- reaction Ru(CH3C(CH)CHC(CH2)CH3)(dmpd)* → Ru(dmpd)* + CH3C(CH)CHC(CH2)CH3* on Ru(10-15), dmpd: 2,4-dimethylpentadienyl: optB88-vdW//rev-vdW-DF2 (remark: this method puts whole depositions too far uphill) reaction energy at infinite separation of the adsorbed species -0.40 eV
- elementary step cyclo[CH(O)CHCHCHCHCH]* + O* -> cyclo[CCH(O)CHCHCHCH]* + OH* on the Mo(111) surface: rev-vdW-DF2 (remark: not checked against measurements) reaction energy at infinite separation of the adsorbed species 0.38 eV